Computed values

amorphous In-Ga oxide (In:Ga = 1:5), Ga atom (with a share of the trapped electrons; neighbours O at 1.84, 1.91 and 1.97 Å; nearest metal Ga at 2.43 Å; 1.39 Å from the defect) at an O vacancy with one H 2.9 Å away (charge -1; as H on metal; the missing O was bonded to 4 Ga; the metals nearest to the vacant site are Ga at 1.4 Å, Ga at 1.5 Å, Ga at 2.4 Å, Ga at 3.5 Å and Ga at 3.8 Å) by r2SCAN (remark: such values missed their lab check; a learned potential made the glass; metals trap two of the electrons, and in HSE06 such forms are almost never as stable as charge +1; the sign means little, as η is near 1) → C_Q(⁷¹Ga) -24.3 MHz, electric field gradient asymmetry parameter 0.93
wurtzite GaN [P63mc], In on Ga's site next to Mn on Ga's site, charge +2, spin 1, about C1 symmetry, nucleus: N with 1 Mn at 1.82 Å and 3 Ga at 2.04 Å, 1.82 Å from the atom with the most spin, mean of 2 alike by r2SCAN on HSE06 geometries → e²Qq/h (¹⁴N) 0.99 MHz, integrated spin magnetization in the atom's Voronoi volume -0.015 electrons
transition state for gas-phase oxidative addition of GeH4 to Ru(CO)3 to give RuH(GeH3)(CO)3, singlet path, step 2 of 2 by ωB97X-D3(BJ) → magnitude of the imaginary wavenumber 341 cm⁻¹, internuclear distance R(Ru–H) of the additional bond between the two reactant fragments 1.84 Å, bond order (Mayer) of the additional Ru···H bonding interaction between the reactants 0.40, Hirshfeld group charge Q of the atoms originating from the first reactant -0.04 e
zinc-blende GaAs, pair made of a Ga-site vacancy and Sn incorporated on the Ga sublattice, net spin 1 μB at charge -1 and 0 μB at charge -2 by HISS (remark: such values missed their lab check) → lattice relaxation energy in charge state -1, starting from the relaxed structure of charge state -2 0.23 eV, electron–phonon coupling strength (Huang–Rhys factor) in charge state -1, from the geometry of charge state -2 18, effective vibrational energy ħΩ of the charge -1 state along the -1/-2 configuration coordinate 12 meV, lattice relaxation energy in charge state -2, starting from the relaxed structure of charge state -1 0.35 eV, electron–phonon coupling strength (Huang–Rhys factor) in charge state -2, from the geometry of charge state -1 24, effective vibrational energy ħΩ of the charge -2 state along the -1/-2 configuration coordinate 14 meV
glassy In2O3, O atom (bonded to 4 In; 2.76 Å from the defect) at an O vacancy holding one H (charge +1; as H on metal; the missing O was bonded to 4 In; nearest metals In at 2.0 Å, In at 2.3 Å, In at 2.4 Å, In at 2.8 Å and In at 4.0 Å) by LAK on r2SCAN geometries (remark: such values missed their lab check; a learned potential made the glass) → electric quadrupole coupling constant C_Q of the O-17 nucleus 4.63 MHz
Si40O70 model of amorphous SiOₓ with x = 1.75, one He atom, at one cell's bottleneck, in a ring of 8 Si and 8 O atoms, centred 2.39 Å from the nearest atom of the undisturbed glass, closest contact He to O 2.48 Å, at the transition state by r2SCAN+rVV10 (remark: the glass is a bond-switching model) → maximum guest harmonic frequency in the frozen-host approximation 310 cm⁻¹, ω_harm of the guest (2nd highest mode, fixed host) 180 cm⁻¹
monoclinic HfO2 [P21/c], Hg incorporated on the Hf sublattice, charge -3, spin 1/2, about C1 symmetry, nucleus: Hf with 7 O at 2.06 to 2.21 Å, 3.89 Å from the atom with the most spin by r2SCAN on HSE06 geometries (remark: this charge is never the stable one) → integrated spin magnetization in the atom's Voronoi volume 0.012 electrons
amorphous In-Zn oxide (In:Zn = 1:2), O atom (bonded to 2 In and 2 Zn; 3.64 Å from the defect) at interstitial H (charge +1; as a hydroxyl; nearest metals In at 2.5 Å, In at 2.5 Å, In at 2.6 Å, In at 2.7 Å and In at 3.5 Å) by r2SCAN (remark: such values missed their lab check; a learned potential made the glass; includes a lasting rearrangement of the glass) → electric quadrupole coupling constant C_Q of the O-17 nucleus 1.88 MHz, electric field gradient asymmetry parameter 0.55
gas-phase formation of SiHI3 and AlHI2 from SiH2I2 and AlI3 via ligand exchange by ωB97X-D3(BJ) → length of the reacting Si–H bond in the first reactant 1.48 Å, Mayer bond order (MBO) of the reactive Si–H bond in the first reactant 0.94, Hirshfeld partial charge on the Si atom of the first reactant 0.24 e, reacting Al-I bond distance in reactant 2 2.43 Å, Mayer bond order (MBO) of the reactive Al–I bond in the second reactant 1.29, net atomic charge of Al in the second reactant from Hirshfeld analysis 0.35 e
isolated Au adatom on Mo(110) under 3% biaxial tensile strain by RPBE (remark: not checked against measurements) → lowest-barrier direction's hop activation energy 0.163 eV
unsupported (001) slab of rutile TiO2 (space group P42/mnm) containing 10 cation layers, 2×2 cell, with 2 × (3 O replaced by 2 N) on each face per 84 Å² cell by r2SCAN on r2SCAN+rVV10 geometries (remark: not checked against measurements; these methods wrongly put other TiO2 phases below rutile) → energy relative to bulk rutile (P42/mnm) and free NH3 and H2O at 0 K 861.2 meV per cation
p(2×2)-O/Pt(111) (0.25 ML, fcc hollow), adsorbed product of the step RuCp2 → Ru(C5H5)* + C5H5*, coverage 0.94 per nm² by r2SCAN on r2SCAN+rVV10 geometries (remark: the program warned about the relaxation's electronic state; the product may have lower forms) → work function after adsorption 4.25 eV
amorphous In-Ga-Zn oxide (In:Ga:Zn = 3:1:1), O atom (bonded to 3 In and 1 Ga; to 2 In and 1 Ga without the defect; 2.93 Å from the defect) at an O vacancy holding one H (charge +1; as H on metal; the missing O was bonded to 2 In, 1 Ga and 1 Zn; nearest metals Ga at 1.7 Å, In at 2.2 Å, In at 2.3 Å, Zn at 2.7 Å and Ga at 3.2 Å) by r2SCAN (remark: not checked against measurements; a learned potential made the glass; includes a lasting rearrangement of the glass; without the cell's charged background, about 0.2 eV higher per unit of positive charge; with the core hole its sign may differ) → initial-state O 1s binding energy relative to the average for oxygen in the defect-free film 0.42 eV, initial-state O 1s core-level shift (CLS) from the same atom's binding energy in the pristine structure -0.12 eV
N vacancy decorated with 2 F atoms in the interfacial region of Al2O3 on GaN(0001), 0.9 Å into the GaN from interface 2, the N face, (000-1), of GaN against Al2O3 by HSE06 (remark: one site in one model; shallow levels aren't counted; includes a wider rearrangement of the stack; its depth differs with its charge) → lowest-energy charge state over the entire GaN bandgap 1 e
bare CoSi2(111), ending in a Si-Co-Si trilayer, ordered monolayer of the thiol C10H5F17S (R-SH → RS* + ½ H2, R = 1H,1H,2H,2H-perfluorodecyl), 2.73 molecules per nm², 1 per cell by rev-vdW-DF2 (remark: this kind of calculation missed its lab check; such tilts were far too large) → chain tilt angle from the surface normal 46 deg
α-quartz SiO2(10-10) with 7.6 vicinal silanols per nm², band of the rock of CH3 bonded to Si (the highest in wavenumber of 3 such; 3 modes per cell) at the reacting site after the step O-H* + SiMe3(NMe2) → O-SiMe3* + HNMe2, 1.3 nm² cell by PBEsol (remark: not checked against measurements; the product may have lower forms) → I_IR per cell (E ⊥ surface) 81 km/mol